First-principles data

Calculations on an In atom (bonded to 5 O and 1 H; to 6 O without the defect; 2.31 Å from the defect) at an O vacancy holding one H (charge -1; as H on metal; the missing O was bonded to 1 In, 2 Ga and 1 Zn; nearest metals Ga at 1.8 Å, Ga at 2.1 Å, In at 2.3 Å, Zn at 2.4 Å and In at 3.7 Å) in amorphous InGaZnO4 with r2SCAN (remark: such values missed their lab check, which had only other elements; a learned potential made the glass; metals trap two of the electrons, and in HSE06 such forms are almost never as stable as charge +1) yield a nuclear quadrupole interaction constant C_Q(¹¹⁵In) of 246 MHz and a η_Q of 0.86.
Calculations on the TiI₄/anatase TiO₂(101) adsorption system with a bare substrate (coverage 0.86 per nm², intact) with r2SCAN+rVV10 yield a length of the shortest adsorbate-to-surface I-Ti bond of 2.87 angstrom, a length of the shortest adsorbate-to-surface Ti-O bond of 1.89 angstrom and a largest Δd(I-Ti) on adsorption of 0.247 angstrom.
With transition-state theory on rev-vdW-DF2//r2SCAN+rVV10, we obtain for (dimethylamino)dimethyl(octyl)silane adsorbed on bare Mo(110) (1.54 nm² cell, gas at 10 Pa) (remark: this method missed its lab check on desorption; crowded by its periodic images) a common logarithm of the fraction of sites occupied by the intact molecule at equilibrium at 250 °C, disregarding reactions of 0.0.
Calculations on the surface dissociation step CH₃NH* + * → CH₃N* + H* on Al/Ir-terminated IrAl(110) with optB88-vdW//rev-vdW-DF2 (remark: not checked against measurements) yield a reaction energy at infinite separation of the adsorbed species of -0.28 eV.
Calculations on the B₂H₆ adsorption complex on clean Ru(0001) (coverage 0.99 per nm², reacted: split into B2H5 (on Ru) and H (on Ru), 2 B-H bonds opened) with rev-vdW-DF2 (remark: the same calculation in r2SCAN+rVV10 missed its lab check) yield a ΔE_ads, reactive, from the gas phase (exothermic < 0) of -3.25 eV.
Calculations on a Ga atom (bonded to 5 O at 1.81 to 2.01 Å) in a-In–Ga–Zn–O with cation ratio In:Ga:Zn = 3:2:1 (defect-free, quenched sample 1) with HSE06 on r2SCAN geometries (remark: such values missed their lab check; a learned potential made the glass; the sign means little, as η is near 1) yield a gallium-71 quadrupolar coupling C_Q of 23.8 MHz.
With r2SCAN+SOC, we obtain for tetragonal Mo₂N in I4₁/amd, #141 (remark: not checked against measurements; the phonons aren't converged; the lattice has imaginary phonons at 295 K in one or more functionals) a resistivity–mean free path product for transport along a, constant-λ approximation of 7.92 ×10⁻¹⁶ Ω m², a ρ₀λ product along c (constant mean free path approximation) of 8.96 ×10⁻¹⁶ Ω m² and a product of bulk resistivity and electron mean free path, averaged over current directions, with constant mean free path of 8.24 ×10⁻¹⁶ Ω m².
With r2SCAN, we obtain for O vacancy near the amorphous Al₂O₃/amorphous In₃GaZn₂O₈ interface (0.4 Å into the amorphous Al2O3 from interface 2, total charge +1, reaction: H in the O vacancy → the vacancy + H on a nearby anion) (remark: one path at one site in one model; not checked against measurements) a barrier for the forward reaction of 1.69 eV.
With r2SCAN-D4//ωB97X-D3(BJ), we obtain for gaseous TaCl2(OEt) (name: dichloro(ethoxo)tantalum) an E(triplet) − E(singlet) of 0.09 eV.
With r2SCAN, we obtain for an O atom (bonded to 3 Zn; to 4 Zn without the defect; 2.82 Å from the defect) at an O vacancy holding one H (charge +1; as H on metal; the missing O was bonded to 4 Zn; nearest metals Zn at 1.8 Å, Zn at 1.8 Å, Zn at 2.4 Å, Zn at 2.9 Å and Zn at 3.1 Å) in indium zinc oxide (amorphous, 1 In per 5 Zn) (remark: not checked against measurements; a learned potential made the glass; without the cell's charged background, about 0.2 eV higher per unit of positive charge; with the core hole its sign may differ) an initial-state O 1s binding energy relative to the average for oxygen in the defect-free film of -0.57 eV and an initial-state O 1s core-level binding energy shift relative to the same atom in the defect-free structure of -0.67 eV.
With HSE06, we obtain for a copper atom occupying a gallium lattice site in monoclinic Ga₂O₃ (charge 0, spin 1, on the Ga site with 6 O at a mean 2.00 Å, about Cs symmetry, nucleus: Ga with 6 O at 1.94 to 2.08 Å, 3.07 Å from the atom with the most spin, mean of 2 alike) a ⁶⁹Ga nuclear quadrupole coupling eQV_zz/h of 10.9 MHz, a quadrupolar asymmetry parameter η_Q of 0.14, a Voronoi spin population of the atom of -0.002 electrons, a s-projected spin magnetization within the atom's PAW sphere of -0.002 electrons and a site-projected net spin of p character (PAW sphere) of -0.001 electrons.
With r2SCAN+rVV10, we obtain for a freestanding (110) film of cubic-phase CeO₂ (fluorite, space group Fm-3m) with a thickness of 12 cation layers (bare) (remark: not checked against measurements) an effective coordination number (ECoN) of cation layer 1, counted from the surface (average of the two surfaces) of 5.9, an effective coordination number (ECoN) of cation layer 2, counted from the surface (average of the two surfaces) of 7.9, an effective coordination number (ECoN) of cation layer 3, counted from the surface (average of the two surfaces) of 8.0, an effective coordination number (ECoN) of cation layer 4, counted from the surface (average of the two surfaces) of 8.0, an effective coordination number (ECoN) of cation layer 5, counted from the surface (average of the two surfaces) of 8.0 and an effective coordination number (ECoN) of cation layer 6, counted from the surface (average of the two surfaces) of 8.0.
Calculations on the nitrogen-on-oxygen substitutional defect in amorphous indium-gallium-zinc oxide (In:Ga:Zn molar ratio of 4:2:3) (at an O site originally bonded to Ga at 1.85 Å, In at 2.09 Å, In at 2.14 Å) with HSE06 (remark: a learned potential made the glass; not checked against measurements, and a related check on crystals missed; one site in one model; includes a lasting rearrangement of the glass) yield a ΔE for filling V_O with ½N₂ (q = 0 → -1, E_F = E_CBM, negative if favorable) of 0.70 eV and a ΔE for filling V_O with ½N₂ (q = +2 → -1, E_F = E_CBM, negative if favorable) of 0.80 eV.
Calculations on the hafnium self-interstitial in orthorhombic HfSi in Pnma, #62 (having pushed one Si off its site) with PBEsol + defect scattering theory (remark: not checked against measurements; only the initial slope, as a whole at.% may add far less; less reliable, as a host atom has left its site; spin-orbit coupling would change it) yield an orientationally averaged specific residual resistivity (dilute limit) of 123 μΩ cm per at.%.
Calculations on an O atom (bonded to 2 In, 1 Ga and 1 Zn; 3.03 Å from the defect) at an O vacancy holding two H (charge 0; as two H on metals; the missing O was bonded to 1 In, 1 Ga and 2 Zn; nearest metals In at 1.9 Å, Zn at 2.4 Å, Zn at 2.4 Å, Ga at 2.7 Å and Zn at 3.4 Å) in a-In–Ga–Zn–O with cation ratio In:Ga:Zn = 1:1:2 with HSE06 on r2SCAN geometries (remark: such values missed their lab check; a learned potential made the glass; includes a lasting rearrangement of the glass) yield a C_Q (e²qQ/h) of ¹⁷O of -3.98 MHz.
With a collision-limit estimate on ωB97M-V//PBE0-D3(BJ), we obtain for the gas-phase reaction WO(NEt2)4 → WO(NEt2)3 + NEt2 (remark: not checked against measurements) a log₁₀ of the upper-bound high-pressure-limit rate coefficient in s⁻¹ at 200 °C of -1.8, a log₁₀ of the upper-bound high-pressure-limit rate coefficient in s⁻¹ at 300 °C of 2.4 and a log₁₀ of the upper-bound high-pressure-limit rate coefficient in s⁻¹ at 400 °C of 5.4.